Al$_4$Li$_9$As$_7$ in F-43m by r2SCAN meta-GGA -> calculated bandgap 0.7 eV
Be$_4$MoZr in F-43m by r2SCAN meta-GGA -> incompressibility 150 GPa
VCrCl$_4$ in C2/c by r2SCAN+U -> E$_f$ -1.5 eV atom⁻¹
IrV$_8$ in R-3, spin polarization neglected by r2SCAN meta-GGA -> crystallographic density D$_x$ 8.38 g/cm³, cohesive energy per atom 5.22 eV atom⁻¹, N(E$_F$) 1.066 per eV per atom